Simulation summary

## C₆H₈N₃O₂⁻ binding to [Ce(H₂O)₈]³⁺ in water (giving [Ce(C₆H₈N₃O₂)(H₂O)₇]²⁺ + H₂O), ligand, in any protonation state: L-histidinate
r2SCAN-D4/SMD//B3LYP-D4 with no outer waters results
remark: the same calculation in ωB97M-V/SMD missed its lab check; the method's mean absolute error on like measurements is 10.1 log units; Ce's f orbital was held fixed, which can move it by several kJ/mol
common logarithm of the equilibrium binding constant at 25 °C: 11.1

## reaction [Ba(H₂O)₉]²⁺ + C₂H₃O₂⁻ ⇌ [Ba(C₂H₃O₂)(H₂O)₈]⁺ + H₂O in aqueous solution, ligand, in any protonation state: acetate
LC-ωPBE-D3(BJ)/SMD//B3LYP-D4 with no outer waters results
remark: the same calculation in ωB97M-V/SMD missed its lab check; the method's mean absolute error on like measurements is 10.4 log units
common logarithm of the equilibrium binding constant at 25 °C: 2.3

## reaction of [Fe(C₂H₄NO₂)(H₂O)₄]⁺ with C₂H₄NO₂⁻ in water yielding dissolved [Fe(C₂H₄NO₂)₂(H₂O)₂] plus 2 H₂O, ligand, in any protonation state: glycinate
LC-ωPBE-D3(BJ)/SMD//B3LYP-D4 with no outer waters results
remark: the same calculation in ωB97M-V/SMD missed its lab check; the method's mean absolute error on like measurements is 10.4 log units
common logarithm of the equilibrium binding constant at 25 °C: 10.9

## displacement of 2 H₂O from [Zn(H₂O)₆]²⁺(aq) by C₇H₃NO₄²⁻(aq) to form [Zn(C₇H₃NO₄)(H₂O)₄](aq), ligand, in any protonation state: dipicolinate
LC-ωPBE-D3(BJ)/SMD//B3LYP-D4 with no outer waters results
remark: the same calculation in ωB97M-V/SMD missed its lab check; the method's mean absolute error on like measurements is 10.4 log units
common logarithm of the equilibrium binding constant at 25 °C: 16.0

## reaction [Au(C₂H₃O₂)(H₂O)] + C₂H₃O₂⁻ ⇌ [Au(C₂H₃O₂)₂]⁻ + H₂O in aqueous solution, ligand, in any protonation state: acetate
PBE0-D3(BJ)/SMD//B3LYP-D4 with no outer waters results
remark: the same calculation in ωB97M-V/SMD missed its lab check; the method's mean absolute error on like measurements is 10.0 log units
common logarithm of the equilibrium binding constant at 25 °C: 7.8

## reaction [Cd(H₃SiO₄)(H₂O)₅]⁺ + H₃SiO₄⁻ ⇌ [Cd(H₃SiO₄)₂(H₂O)₄] + H₂O in water, ligand, in any protonation state: silicate
ωB97M-V/SMD//B3LYP-D4 with no outer waters results
remark: this method missed its lab check; the method's mean absolute error on like measurements is 9.3 log units
common logarithm of the equilibrium binding constant at 25 °C: 8.1
standard Gibbs free energy change for the reaction at 25 °C: -46.0 kJ mol⁻¹

## the aqueous equilibrium [Ce(H2O)8]³⁺ + H2NSO3⁻ ⇌ [Ce(H2NSO3)(H2O)8]²⁺, ligand, in any protonation state: sulfamate
ωB97M-V/SMD//B3LYP-D4 with no outer waters results
remark: this method missed its lab check; the method's mean absolute error on like measurements is 9.3 log units
common logarithm of the equilibrium binding constant at 25 °C: 1.6
standard Gibbs free energy change for the reaction at 25 °C: -8.9 kJ mol⁻¹

## aqueous equilibrium [Pb(SO4)(H2O)3] + SO4²⁻ ⇌ [Pb(SO4)2(H2O)3]²⁻, ligand, in any protonation state: sulfate
LC-ωPBE-D3(BJ)/SMD//B3LYP-D4 with no outer waters results
remark: the same calculation in ωB97M-V/SMD missed its lab check; the method's mean absolute error on like measurements is 10.4 log units
common logarithm of the equilibrium binding constant at 25 °C: 4.3

## complexation equilibrium [Cu(H₂O)₆]²⁺ + C₆H₈N₃O₂⁻ ⇌ [Cu(C₆H₈N₃O₂)(H₂O)₄]⁺ + 2 H₂O in water, ligand, in any protonation state: L-histidinate
ωB97M-V/SMD//B3LYP-D4 with no outer waters results
remark: this method missed its lab check; the method's mean absolute error on like measurements is 9.3 log units
common logarithm of the equilibrium binding constant at 25 °C: 21.3
standard Gibbs free energy change for the reaction at 25 °C: -121.6 kJ mol⁻¹

## aqueous F⁻ association ([Ba(H₂O)₉]²⁺ + F⁻ = [BaF(H₂O)₇]⁺ + 2 H₂O)
ωB97M-V/C-PCM//B3LYP-D4 with no outer waters results
remark: the same calculation in ωB97M-V/SMD missed its lab check
common logarithm of the equilibrium binding constant at 25 °C: 8.1

## aqueous equilibrium [Au(SO4)(H2O)]⁻ + SO4²⁻ ⇌ [Au(SO4)2]³⁻ + H2O, ligand, in any protonation state: sulfate
ωB97M-V/SMD//B3LYP-D4 with no outer waters results
remark: this method missed its lab check; the method's mean absolute error on like measurements is 9.3 log units
common logarithm of the equilibrium binding constant at 25 °C: 5.5
standard Gibbs free energy change for the reaction at 25 °C: -31.1 kJ mol⁻¹

## CH₂N₅⁻ binding to [Ir(H₂O)₆]³⁺ in water (giving [Ir(CH₃N₅)(OH)(H₂O)₄]²⁺ + H₂O), ligand, in any protonation state: 5-aminotetrazolate
LC-ωPBE-D3(BJ)/SMD//B3LYP-D4 with no outer waters results
remark: the same calculation in ωB97M-V/SMD missed its lab check; the method's mean absolute error on like measurements is 10.4 log units
common logarithm of the equilibrium binding constant at 25 °C: 23.6